Computed values

| Formula | Symmetry | Method | Result |
|---|---|---|---|
| MgPt5P | P4/mmm | r2SCAN meta-GGA | mean Bader basin volume V_Bader of Mg 5.0 Å3; mean Bader basin volume V_Bader of Pt 18.1 Å3; mean Bader basin volume V_Bader of P 10.8 Å3 |
| Ba2Ag2Br | R-3m | r²SCAN+rVV10 | mean Bader basin volume V_Bader of Ba 31.4 Å3; mean Bader basin volume V_Bader of Ag 30.7 Å3; mean Bader basin volume V_Bader of Br 44.1 Å3 |
| LaYInAl | P4mm, tetragonal | r2SCAN meta-GGA | mean Bader basin volume V_Bader of La 25.9 Å3; mean Bader basin volume V_Bader of Y 18.1 Å3; mean Bader basin volume V_Bader of In 33.7 Å3; mean Bader basin volume V_Bader of Al 30.7 Å3 |
| Sc12HfAl3 | P4/mmm, tetragonal | r2SCAN meta-GGA | mean Bader basin volume V_Bader of Sc 16.6 Å3; mean Bader basin volume V_Bader of Hf 44.4 Å3; mean Bader basin volume V_Bader of Al 36.9 Å3 |
| Mg2PdSn | P4/mmm | r2SCAN meta-GGA | mean Bader basin volume V_Bader of Mg 6.4 Å3; mean Bader basin volume V_Bader of Pd 30.3 Å3; mean Bader basin volume V_Bader of Sn 34.5 Å3 |
| LaNiN3 | Cmmm, orthorhombic | r2SCAN meta-GGA | mean Bader basin volume V_Bader of La 18.6 Å3; mean Bader basin volume V_Bader of Ni 12.2 Å3; mean Bader basin volume V_Bader of N 11.5 Å3 |
| Sr4Zn6F19 | I23, cubic | r2SCAN meta-GGA | mean Bader basin volume V_Bader of Sr 16.5 Å3; mean Bader basin volume V_Bader of Zn 9.1 Å3; mean Bader basin volume V_Bader of F 13.5 Å3 |
| Sc11Zn4Al9 | Cmmm | r2SCAN meta-GGA | mean Bader basin volume V_Bader of Sc 12.5 Å3; mean Bader basin volume V_Bader of Zn 22.8 Å3; mean Bader basin volume V_Bader of Al 24.7 Å3 |
| YRu2Zn20 | Fd-3m, cubic | r2SCAN meta-GGA | mean Bader basin volume V_Bader of Y 15.4 Å3; mean Bader basin volume V_Bader of Ru 17.1 Å3; mean Bader basin volume V_Bader of Zn 14.9 Å3 |
| Li13P4N10Br3 | Fm-3m | r2SCAN meta-GGA | mean Bader basin volume V_Bader of Li 3.3 Å3; mean Bader basin volume V_Bader of P 3.6 Å3; mean Bader basin volume V_Bader of N 17.7 Å3; mean Bader basin volume V_Bader of Br 35.8 Å3 |
| (N2H6)(AsF3)F2 | Ama2 | r²SCAN+rVV10 | mean Bader basin volume V_Bader of As 14.6 Å3; mean Bader basin volume V_Bader of N 12.1 Å3; mean Bader basin volume V_Bader of H 1.8 Å3; mean Bader basin volume V_Bader of F 15.0 Å3 |
| LiMn(CO3)2 | P-1, triclinic | r²SCAN+U | mean Bader basin volume V_Bader of Li 3.2 Å3; mean Bader basin volume V_Bader of Mn 8.0 Å3; mean Bader basin volume V_Bader of C 2.9 Å3; mean Bader basin volume V_Bader of O 12.7 Å3 |
| Cs2RbScCl6 | Fm-3m | r²SCAN+rVV10 | mean Bader basin volume V_Bader of Cs 42.5 Å3; mean Bader basin volume V_Bader of Rb 24.9 Å3; mean Bader basin volume V_Bader of Sc 9.4 Å3; mean Bader basin volume V_Bader of Cl 35.5 Å3 |
| MnPdTe6 | R-3 | r²SCAN+rVV10 | mean Bader basin volume V_Bader of Mn 12.1 Å3; mean Bader basin volume V_Bader of Pd 18.4 Å3; mean Bader basin volume V_Bader of Te 29.2 Å3 |
| ZnMnIn2O6 | R3, rhombohedral | r²SCAN+U | mean Bader basin volume V_Bader of Zn 9.0 Å3; mean Bader basin volume V_Bader of Mn 6.8 Å3; mean Bader basin volume V_Bader of In 11.8 Å3; mean Bader basin volume V_Bader of O 11.9 Å3 |
| Rb6MoP4 | P63mc, hexagonal | r²SCAN+rVV10 | mean Bader basin volume V_Bader of Rb 30.2 Å3; mean Bader basin volume V_Bader of Mo 17.1 Å3; mean Bader basin volume V_Bader of P 41.9 Å3 |